Computed values

We ran HSE06 on RhRuZr₂ in #38 and found that its calculated VBM–CBM gap is 0.00 eV.